{"formula": "V-doped 2H-MoS₂ (P63/mmc, 12.5% of Mo sites substituted, 2.3×10²¹ cm⁻³)", "case": "non-SOC calculation, bulk layered phase, ordered array of charge-neutral dopants, undoped lattice constants from r2SCAN+rVV10", "xc": "TASK on r2SCAN+rVV10 geometries", "remark": "not checked against measurements", "energy of the conduction valley at K relative to the valley between Γ and K (undoped host) [eV]": -0.072, "change on doping in the energy of the conduction valley at K relative to the valley between Γ and K [eV]": -0.055}